Calculated properties

Compound; Symmetry; System; Functional; Remark; Enthalpy relative to the R3m structure [meV/atom]
WS2; Pa-3, cubic; at 3 GPa; DFT-PBEsol; doubtful: it includes the strain energy of another functional's geometry; 660.3